Simulation summary

F-decorated O vacancy near the interface of amorphous HfO2 on amorphous InGaZn4O7, in the amorphous HfO2, 1.8 Å away from interface 1 by DFT-r2SCAN (remark: one site in one model; the defect moves or rebonds away from this site; a lower structure may be missing; not checked against measurements) => E_b(F) at E_F = E_V of a-InGaZn4O7 (vs. free F atom, E_b > 0 means bound) 2.76 eV, detachment energy of fluorine as a free atom when the Fermi level lies at midgap of amorphous InGaZn4O7 3.42 eV, energy required to remove the F atom to a free atom, with the Fermi level at the CBM of amorphous InGaZn4O7 4.08 eV
F-decorated O vacancy near the interface of amorphous HfO2 on amorphous InGaZnO4, in the amorphous InGaZnO4, 2.4 Å away from interface 1 by DFT-r2SCAN (remark: one site in one model; includes a wider rearrangement of the stack; not checked against measurements) => E_bind of F (isolated-atom reference, positive = stable against loss of the atom), same charge +1 with and without the atom 5.80 eV
an O vacancy with added F near the interface of amorphous SiO2 on amorphous InGaZnO4, 2.2 Å into the amorphous InGaZnO4 from interface 2 by DFT-r2SCAN (remark: one site in one model; not checked against measurements) => E_bind of F (isolated-atom reference, positive = stable against loss of the atom), same charge +1 with and without the atom 5.73 eV
F-decorated O vacancy near the interface of amorphous Al2O3 on amorphous InGaZnO4, in the amorphous InGaZnO4, 2.5 Å away from interface 2 by DFT-r2SCAN (remark: one site in one model; a nearby site is lower; a lower state of another sort isn't counted; a lower structure may be missing; not checked against measurements) => E_b(F) at E_F = E_V of a-InGaZnO4 (vs. free F atom, E_b > 0 means bound) 3.89 eV, detachment energy of fluorine as a free atom when the Fermi level lies at midgap of amorphous InGaZnO4 4.64 eV
O vacancy with added F near the interface of HfO2/SiO2 on Si0.75Ge0.25(001) strained to Si, interface 1: top Si0.75Ge0.25(001) face/a-SiO2, site 0.1 Å into the SiO2 by DFT-HSE06 (remark: one site in one model; not checked against measurements) => E_bind of F (isolated-atom reference, positive = stable against loss of the atom), same charge 0 with and without the atom 3.75 eV, E_bind of F (isolated-atom reference, positive = stable against loss of the atom), same charge -1 with and without the atom 6.23 eV, fluorine binding energy referenced to the free atom (Fermi energy at the Si0.75Ge0.25 valence-band maximum, positive if favourable) 4.46 eV, E_bind(F) (isolated-atom reference, exothermic positive, E_F at midgap of Si0.75Ge0.25) 4.00 eV, E_b vs. free F atom (E_F = E_c of Si0.75Ge0.25, > 0 if bound) 4.32 eV
Si dangling bond (backed by three O) with added F near the interface of SiO2 on Si(001), in the amorphous SiO2, 3.1 Å away from interface 1 by DFT-r2SCAN (remark: one site in one model; the site was built around H, so may be tight; a lower structure may be missing; not checked against measurements) => E_bind of F (isolated-atom reference, positive = stable against loss of the atom), same charge 0 with and without the atom 7.13 eV, E_b vs. free F atom (E_F = E_V of Si, positive if bound) 7.13 eV, energy gained on binding a free fluorine atom when the Fermi level lies at silicon mid-gap 7.13 eV, binding energy relative to an isolated F atom with the Fermi level at the Si conduction band minimum (positive = bound) 7.13 eV
near-interface C dangling bond (three C–Si back bonds) in polar-face 4H-SiC/SiO2 after F addition, 4H-SiC(000-1) C-face/SiO2, interface no. 2, 0.9 Å on the semiconductor side by HISS (remark: one site in one model; the site was built around H, so may be tight; a lower structure may be missing; not checked against measurements) => E_bind of F (isolated-atom reference, positive = stable against loss of the atom), same charge 0 with and without the atom 3.35 eV, binding energy relative to an isolated F atom (positive if bound) with the Fermi level at the 4H-SiC valence band maximum 3.35 eV, F binding energy E_b (free-atom reference, positive if bound, E_F at 4H-SiC midgap) 3.35 eV, binding energy with respect to free atomic fluorine for a Fermi level at the 4H-SiC conduction-band edge (positive means favourable) 1.94 eV
F-decorated O vacancy near the interface of amorphous HfO2 on amorphous InGa3Zn2O8, in the amorphous InGa3Zn2O8, 0.7 Å away from interface 1 by HISS (remark: one site in one model; includes a wider rearrangement of the stack; not checked against measurements) => E_bind of F (isolated-atom reference, positive = stable against loss of the atom), same charge +1 with and without the atom 5.64 eV
interface between Si4O5N2 and Si(001), Si dangling bond (backed by three Si, a model of the Pb1 centre) with added F near the interface, distance from interface 2 into the Si: 1.1 Å by DFT-HSE06 (remark: one site in one model; the site was built around H, so may be tight; a lower structure may be missing; not checked against measurements) => E_bind of F (isolated-atom reference, positive = stable against loss of the atom), same charge 0 with and without the atom 5.31 eV, E_b vs. free F atom (E_F = E_V of Si, positive if bound) 5.18 eV, energy gained on binding a free fluorine atom when the Fermi level lies at silicon mid-gap 5.31 eV, binding energy relative to an isolated F atom with the Fermi level at the Si conduction band minimum (positive = bound) 5.31 eV
silicon dangling bond (three carbon neighbors) with added fluorine near the interface between Al2O3 and the (0001) face of 4H-SiC, 4H-SiC(0001) Si-face/Al2O3, interface no. 1, 0.9 Å on the semiconductor side by DFT-r2SCAN (remark: one site in one model; the site was built around H, so may be tight; a lower structure may be missing; not checked against measurements) => E_bind of F (isolated-atom reference, positive = stable against loss of the atom), same charge 0 with and without the atom 6.35 eV, binding energy relative to an isolated F atom (positive if bound) with the Fermi level at the 4H-SiC valence band maximum 5.20 eV, F binding energy E_b (free-atom reference, positive if bound, E_F at 4H-SiC midgap) 6.35 eV, binding energy with respect to free atomic fluorine for a Fermi level at the 4H-SiC conduction-band edge (positive means favourable) 5.87 eV
F-decorated O vacancy near the interface of amorphous Al2O3 on amorphous In3GaZn2O8, in the amorphous In3GaZn2O8, 1.3 Å away from interface 1 by HISS (remark: one site in one model; a nearby site is lower; a lower state of another sort isn't counted; a lower structure may be missing; not checked against measurements) => E_b(F) at E_F = E_V of a-In3GaZn2O8 (vs. free F atom, E_b > 0 means bound) 2.45 eV, detachment energy of fluorine as a free atom when the Fermi level lies at midgap of amorphous In3GaZn2O8 4.04 eV, energy required to remove the F atom to a free atom, with the Fermi level at the CBM of amorphous In3GaZn2O8 5.64 eV
Si dangling bond (backed by two O and one Ge) with added F near the interface of SiO2 on Ge(001), in the amorphous SiO2, 1.1 Å away from interface 2 by HISS (remark: one site in one model; the site was built around H, so may be tight; a lower structure may be missing; not checked against measurements) => E_b vs. free F atom (E_F = E_V of Ge, positive if bound) 5.26 eV, energy gained on binding a free fluorine atom when the Fermi level lies at germanium mid-gap 5.72 eV, binding energy relative to an isolated F atom with the Fermi level at the Ge conduction band minimum (positive = bound) 6.19 eV